Calculated properties

HSE06 run on CsLi₂NbS₄ (space group I-42m, tetragonal) finished: calculated band gap = 3.00 eV
HSE06 run on TlTeBrF₆ (space group R3m, rhombohedral) finished: calculated band gap = 3.07 eV
HSE06 run on PbCdSe2 (space group R-3m) finished: calculated band gap = 0.92 eV
HSE06 run on KSc2InSe4 (space group C2/m) finished: calculated band gap = 1.59 eV
r2SCAN run on Ba3Zr2Os2O12 (space group Pn-3m) finished: calculated band gap = 0.26 eV
HSE06 run on PbSn(BO₃)₂ (space group R-3, rhombohedral) finished: calculated band gap = 4.91 eV
HSE06 run on La4N2Se3 (space group C2/c) finished: calculated band gap = 2.40 eV
r2SCAN+U run on CsCoFeF7 (space group P4mm) finished: calculated band gap = 2.54 eV